Computed values

CoSb2O6 in P42/mnm; optB86b-vdW (remark: in its own antiferromagnetic order); net magnetization: 0.00 μ_B/atom